Computed values

With DFT (r2SCAN), we obtain for monoclinic CuInSeS (No. 9) (T = 300 K) a frequency ω at which the normalized cumulative κ$_{L}$ of 100 nm grains reaches 50% of 42 cm-1 and a frequency ω at which the normalized cumulative κ$_{L}$ of 100 nm grains reaches 90% of 78 cm-1. Calculations on tetragonal AgCuCdSnSe$_{4}$ (No. 82) with r²SCAN+rVV10 yield a density of states at the Fermi level with spin-orbit coupling of 0.00 per eV per atom.